Computed values

At the TASK level, indium arsenate (P21/c) shows a hole mass (harmonic mean over directions) of 1.596 m_e.
According to r2SCAN-L, SnGeSi6 (I-4) (+1.2% biaxial strain in the (100) plane) has a hole mass (harmonic mean over directions) of 0.187 m_e.
According to PBEsol+D3(BJ), rocksalt sodium fluoride (-0.8% biaxial strain in the (001) plane) has a hole mass (harmonic mean over directions) of 2.229 m_e, an energy relative to the unstrained cell of 0.970 meV/atom and a mean in-plane stress, positive in tension of -1.189 GPa.
According to v2-sregTM, carbon dioxide (P42/mnm) (remark: doubtful) has a hole mass (harmonic mean over directions) of 3.033 m_e.